Formula  Space group  System  Theory  Remark  Result
bare Ge(100), with buckled dimers (p(2×2))  -  surface Ge atom (bonded to 3 Ge, and to Cl of the adsorbate; 0.6 Å below the adsorbate-free surface's top heavy atom) beside intact adsorbed HfCl4, coverage 0.78 per nm²  r2SCAN on r2SCAN+rVV10 geometries  -  Ge Bader charge (ground state) 0.21 e; Q_Bader of Ge (final state, incl. core-hole charge) -0.02 e
amorphous InGaZnO₄ cooled from the melt at 270 K/ps  -  O atom (bonded to 1 In, 1 Ga and 2 Zn at 1.85 to 2.14 Å), melt-quench model no. 2, without defects  r2SCAN with semicore states  such values missed their lab check; a learned potential made the glass  nuclear quadrupole coupling constant C_Q of ¹⁷O -3.64 MHz
a-Si₃N₄ with 4.3 NH₂/nm² and 4.3 NH/nm²  -  reaction [C4H7O2]* + MoCl5 → Cl* + [C4H7O2]MoCl4 at a full inhibitor layer of butanoic acid (bound by nPrCOOH + NH2* → C4H7O2* + NH3; 4.3 per nm²), less one molecule per cell,, surface cell area 1.16 nm², p = 10 Pa  transition-state theory on rev-vdW-DF2//r2SCAN+rVV10  not checked against measurements; an unconfirmed saddle; its edge-sharing tetrahedra may be unusually reactive; one patch of a glass that a learned potential made; the slab has a lower form; with estimated vibrations  log10 of the rate constant from the adsorbed state in s⁻¹ at 400 °C -2.9
splitting of CH₃OH* into CH₃* + OH* on the mixed aluminum/scandium-terminated Al₃Sc(111) surface  -  -  harmonic transition-state theory on rev-vdW-DF2  this method missed its lab check on barriers  log10 k_f(200 °C) in s⁻¹ 2.4; log10 k_f(300 °C) in s⁻¹ 4.3; log10 k_f(400 °C) in s⁻¹ 5.6; log10 of the site-normalized backward rate constant in s⁻¹ at unit coverages, 300 °C -8.7; log10 of the reactive uptake coefficient per gas-surface collision at T = 300 °C -4.0
otherwise H-saturated Si(110) surface  -  band of the Si-H stretch of SiH bonded to three Si (one mode per cell) at the reacting site before the step SiH2Cl2(g) → SiHCl2* + H* (at two bonded surface atoms (bare Ge and bare Ge)), in-plane cell area of 1.3 nm²  rev-vdW-DF2  not checked against measurements  I_IR per cell (E ⊥ surface) 11 km/mol
the gas-phase dissociative electron attachment e⁻ + BHMe → BMe + H⁻  -  -  CCSD(T)//ωB97X-D3(BJ)  not checked against measurements  thermochemical onset at 0 K 2.32 eV
bare copper(111)  -  reaction Hf(NMe2)4 → Hf(NMe2)3* + NMe2* (Hf(NMe2)4 = tetrakis(dimethylamido)hafnium) at a full inhibitor layer of diethyl sulfide (bound by Et2S → C4H9S* + ½ H2; 2.7 per nm²), less one molecule per cell,, surface cell area 1.48 nm², p = 10 Pa  transition-state theory on optB88-vdW//r2SCAN+rVV10  not checked against measurements; an unconfirmed saddle; the inhibitors move aside, over an unknown barrier; with estimated vibrations  log10 of the rate constant from the adsorbed state in s⁻¹ at 250 °C -2.5
gas-phase dissociative electron attachment e⁻ + Pt(CO)2(NCMe) → Pt(CO)(NCMe)⁻ + CO  -  NCMe: acetonitrile  PBE0-D3(BJ)//ωB97X-D3(BJ)  not checked against measurements  thermochemical onset at 0 K 0.22 eV
DMAC (AlMe2Cl) on bare TaC(100)  -  molecular adsorption, coverage 0.78 nm⁻²  vdW-DF2  the same calculation in r2SCAN+rVV10 missed its lab check  adsorption energy relative to ½ [AlMe2Cl]2 -0.86 eV
GeHI₂ + I⁻ channel of DEA to gaseous GeHI₃  -  -  r2SCAN-D4//ωB97X-D3(BJ)  not checked against measurements  thermochemical onset at 0 K -0.57 eV
the gas-phase reaction SbI → Sb + I  -  -  PBE0-D3(BJ)  -  bond dissociation enthalpy (BDE) at 298 K 211.5 kJ/mol; molar reaction entropy Δ_rS_m at 298 K and 1 bar 93 J/(mol K)
surface reaction MoOCl₄_ads → MoCl₄_ads + O_ads on Mo(321) with 10.8 × 10¹⁴ cm⁻² of preadsorbed H  -  in-plane cell area 1.11 nm²  harmonic transition-state theory on rev-vdW-DF2  this method missed its lab check on clean surfaces' barriers; it may split as it lands; the barrier may be too high, as the path starts above the reactants' lowest state; the layer rearranges into a higher form than its reference, and a lower one may exist; may be too fast, as any rise to the separated fragments isn't counted; further bonds break past the saddle  log10 k_f(200 °C) in s⁻¹ 9.0; log10 k_f(300 °C) in s⁻¹ 9.7; log10 k_f(400 °C) in s⁻¹ 10.2
formation of the Br⁺ fragment ion from gaseous WClBr⁺ by neutral loss of WCl  -  -  ωB97M-V//ωB97X-D3(BJ)  not checked against measurements  dissociation energy D_0 7.57 eV
bare Co(0001)  -  reaction Ru(EtCp)2 → Ru(EtCp)* + EtCp* (Ru(EtCp)2 = bis(ethylcyclopentadienyl)ruthenium) at a full inhibitor layer of butanethiol (bound by BuSH → C4H9S* + ½ H2; 6.1 per nm²), 1.47 nm² cell, gas at 10 Pa  transition-state theory on r2SCAN+rVV10  not checked against measurements; a surface atom is drawn up, over an unknown barrier; from a constrained structure, not a true saddle; the top may be a constrained point on the way into the layer; with estimated vibrations  log10 of the frequency factor for reaction of the adsorbed molecule in s⁻¹ at 250 °C 13.1; log10 of the rate constant from the adsorbed state in s⁻¹ at 250 °C -32.9
initially bare monoclinic HfO₂ (-111) surface at a HBr coverage of 6.9 nm⁻²  -  reaction HBr(g) → HBr(surface, split or whole), surface area of 1.31 nm² per cell  r2SCAN+rVV10  not checked against measurements; a rebuilt layer, which a real surface needn't reach  ΔE_r averaged over coverage from 0 to this value -1.47 eV; mean reaction energy between 5.3 nm⁻² and this coverage -0.64 eV
the reaction MoONCl2* → MoOCl2* + N* on Mo/N-terminated β-Mo2N(001)  -  -  RPBE//rev-vdW-DF2  this method puts whole depositions too far uphill  Δ_rE for separately adsorbed species 0.38 eV
gas-phase ion-pair formation e⁻ + CoCl2(NCMe) → CoCl2⁻ + MeCN⁺ + e⁻  -  NCMe: acetonitrile  r2SCAN-D4//ωB97X-D3(BJ)  not checked against measurements  thermochemical onset at 0 K 10.08 eV
tetragonal strontium titanate  -  Al incorporated on the Ti sublattice, charge 0, spin 1/2, about C1 symmetry, nucleus: Al with 6 O at 1.88 to 1.95 Å, part of the defect, 1.92 Å from the atom with the most spin  DD-PBE0 on HSE06 geometries  this charge is never the stable one; some of the distortion may be the host's own; the isotropic part lacks core polarization  ²⁷Al isotropic hyperfine coupling constant -17.8 MHz; b(²⁷Al) = (A_∥ − A_iso)/2 0.74 MHz
wurtzite gallium nitride  -  Ir incorporated on the Ga sublattice, total magnetic moment 1 μB for q = +1 and 2 μB for q = 0  DD-r2SCAN  such values missed their lab check  lattice relaxation energy in charge state +1, starting from the relaxed structure of charge state 0 0.65 eV; Huang–Rhys factor S for relaxation in charge state +1 from the geometry of charge state 0 21; ħΩ (charge +1, +1/0 configuration coordinate) 27 meV; lattice relaxation energy in charge state 0, starting from the relaxed structure of charge state +1 0.63 eV; Huang–Rhys factor S for relaxation in charge state 0 from the geometry of charge state +1 20; ħΩ (charge 0, +1/0 configuration coordinate) 27 meV
AlMeCl2 adsorbed on α-cristobalite SiO2(101) with 4.9 single silanols per nm²  -  molecular adsorption, coverage 0.61 nm⁻²  r2SCAN+rVV10  -  q_ads (Bader, net) 0.05 e; change in vacuum level on adsorption 0.31 eV
a rearranged form of amorphous Al2O3 with F, after adsorbing 7.2 HF per nm²  -  1.11 nm² cell  r2SCAN+rVV10  a rebuilt layer, which a real surface needn't reach; from a provisional projection; one patch of a glass that a learned potential made  mean ICOHP per F-Al bond, added F with 1 Al neighbors -6.88 eV; average covalent bond order ICOBI between F and Al for newly added F bonded to 1 Al 0.53
dissociative ionization of gas-phase SbF₂Br by electron impact to give SbF₂⁺ + Br + 2e⁻  -  -  PBE0-D3(BJ)//ωB97X-D3(BJ)  not checked against measurements  thermochemical onset at 0 K 11.76 eV
homogeneous gas-phase silylation step MoO₂F₂ + SiH₂Cl₂ → MoO₂(SiHCl₂)F + HF  -  -  CCSD(T)//ωB97X-D3(BJ)  not checked against measurements; a species has a lower, rearranged form  enthalpy of reaction at 298 K 107.3 kJ/mol
gaseous AlCl3(py)⁺  -  doublet, cation of: trichloro(pyridine)aluminium  ωB97X-D3(BJ)  -  maximum Hirshfeld spin population on a single Cl atom 0.49; Hirshfeld spin population on the pyridine ligand 0.00
zinc-blende gallium antimonide  #216  Te incorporated on the Sb sublattice, [defect] = 1×10²⁰ cm⁻³, q = +1, ignoring scattering from mobile carriers  r2SCAN + T-matrix and Boltzmann transport  this method missed its lab check on dopants that give free carriers; the defect's scattering is probably a little low  phonon thermal conductivity at 200 K 49.6 W/(m K); phonon thermal conductivity at 400 K 23.4 W/(m K); phonon thermal conductivity at 600 K 14.5 W/(m K)
zinc-blende silicon carbide  -  Pt incorporated on the Si sublattice, [defect] = 1×10²⁰ cm⁻³, q = +2, ignoring scattering from mobile carriers  r2SCAN + T-matrix and Boltzmann transport  this method missed its lab check on dopants that give free carriers; the defect's scattering is probably a little low  mean phonon scattering rate at 2 THz due solely to defect-induced IFC changes 0.067 ns⁻¹; mean phonon scattering rate at 3 THz due solely to defect-induced IFC changes 0.37 ns⁻¹; mean phonon scattering rate at 4 THz due solely to defect-induced IFC changes 1.3 ns⁻¹; mean phonon scattering rate at 6 THz due solely to defect-induced IFC changes 9.8 ns⁻¹; mean phonon scattering rate at 8 THz due solely to defect-induced IFC changes 110 ns⁻¹; mean phonon scattering rate at 12 THz due solely to defect-induced IFC changes 57 ns⁻¹
AlN(10-10), with one NH2 on each top Al and one H on each top N, after adsorbing 1.1 HF per nm²  -  removal of one surface atom as NH3(g), surface area of 0.93 nm² per cell  r2SCAN+rVV10  not checked against measurements; an upper bound  removal energy at the easiest site found, with any ligands taken from the surface 0.41 eV
amorphous In-Zn oxide (In:Zn = 1:3)  -  O atom (neighbours Zn at 2.02 Å (which has 4 O), Zn at 2.03 Å (4 O), Zn at 2.08 Å (4 O), In at 2.17 Å (6 O)), defect-free, quenched sample 4, 1 eV broadening, energy scale calibrated to ZnO's measured peak  r2SCAN with a full core hole  such values missed their lab check; a learned potential made the glass  O K-edge absorption onset at a cross section of 0.25 Mb 531.94 eV; center of mass of the O K-edge XAS spectrum between 528 and 548 eV 538.34 eV; O K-edge XAS peak position (1st of 3 peaks) 534.2 eV; photon energy of O K-edge absorption peak 2 of 3 537.9 eV; O K-edge absorption peak energy (3rd of 3 peaks) 545.5 eV
rutile germanium dioxide  #136  As incorporated on the O sublattice  r2SCAN with HSE06 band edges  a further charge may be stable; this method missed its lab check  most positive stable charge state 5 e; lowest charge state that is stable -1 e
free monolayer of h-BN  -  one impact of a neutral 75 eV Ar atom, incident along the normal, aimed at a point 0.1 Å from the highest B atom, on a line that passes 0.10 Å from B at the top and 1.38 Å from N at the top, slab at 0 K  PBEsol on r2SCAN geometries  not checked against measurements; one trajectory, not a mean  lasting change in total energy on going from the undisturbed target and free incident particle to the relaxed target plus any departed particles at rest 16.98 eV
Co–SiCl₃ bond cleavage in gas-phase Co(SiCl₃)  -  -  ωB97M-V//ωB97X-D3(BJ)  not checked against measurements  dissociation energy at 0 K 2.85 eV
loss of NH₂ from SiCl(NH₂)₃ to give SiCl(NH₂)₂ in the gas phase  -  -  r2SCAN-D4//ωB97X-D3(BJ)  not checked against measurements  dissociation energy at 0 K 4.45 eV